At the r²SCAN+D3(BJ) level, AlGa3Te2SSe (space group Cm) (remark: doubtful: it includes the strain energy of another functional's geometry) shows an alloy formation enthalpy from the P3m1 parent compounds AlGa₃Te₃Se and AlGa₃S₃Se of 22.27 meV/atom.
According to r²SCAN+D3(BJ), monoclinic AlGa₃TeS₂Se (space group Cm) (remark: doubtful: it includes the strain energy of another functional's geometry) has an alloy formation enthalpy from the P3m1 parent compounds AlGa₃Te₃Se and AlGa₃S₃Se of 17.99 meV/atom.